rev-vdW-DF2 gives BI3/Mo(321) (remark: an adsorbate has partly split; some starts fell apart, so it may be short-lived) a minimum adsorbate–surface I–Mo distance of 2.81 Å and a maximum I-B bond length within the adsorbate of 2.69 Å.